According to RPBE on r2SCAN geometries, Ga on Si's site in Ti5Si3 [P63/mcm] (remark: not checked against measurements) has a Ga impurity formation energy, referenced to bulk Ga and bulk Si of 0.89 eV. At the r2SCAN+rVV10 on rescaled r2SCAN geometries level, a fluorine interstitial defect (F_i) in W2C (ditungsten carbide) [No. 162] (F absorbed from F2 gas into its preferred site, coordinated to 8 C and 6 W) (remark: not checked against measurements) shows an energy of solution ΔE_sol (ZPE not included) of -0.17 eV and a dissolution energy with r2SCAN zero-point correction of -0.17 eV. At the r2SCAN on r2SCAN+rVV10 geometries level, one He atom in amorphous phase of TiSi2O6 (most stable location in one simulation box, center-to-nearest-atom distance in undisturbed glass: 2.87 Å, shortest contact: He···O 3.11 Å) (remark: not checked against measurements; a learned potential made the glass; bonds of the glass change; counted from a lower form of the glass) shows an E_sol (vs. free gas, < 0 if bound) of -0.01 eV. According to PBE0-D3(BJ) on r2SCAN+rVV10 geometries, one Kr atom in amorphous Al2SiO5 (at one cell's lowest site, centred 2.42 Å from the nearest atom of the undisturbed glass, closest contact Kr to O 2.79 Å) (remark: not checked against measurements; a learned potential made the glass; bonds of the glass change) has an E_sol (vs. free gas, < 0 if bound) of 0.54 eV. According to r²SCAN, Ge on N's site in TaN [P-6m2] (remark: not checked against measurements; may not be converged with the cell's size) has a dissolution energy of Ge with bulk Ge and N2 as reference states of 7.09 eV. According to HSE06 on r2SCAN geometries, an extra Au atom in organosilicate glass (SiCOH) with CH2 as a quarter of its bridges (charge +3, Fermi level at mid-gap, mean over cells' lowest sites) (remark: not checked against measurements; the glass is a bond-switching model) has an E_sol (ref. free Au atom) of 6.32 eV. At the PBEsol on r2SCAN geometries level, Y on W's site in W [Im-3m] (remark: not checked against measurements) shows a heat of solution of Y from bulk yttrium of 1.89 eV. According to r2SCAN+rVV10 on r2SCAN geometries, a single interstitial Co atom in a-Hf2Si2O5N2 (q = +3, midgap Fermi level, mean over the most stable site in each supercell) (remark: not checked against measurements; a learned potential made the glass; charge or spin leaves the guest in some cells) has an insertion energy relative to bulk Co of 2.81 eV and an E_sol (ref. free Co atom) of -2.09 eV.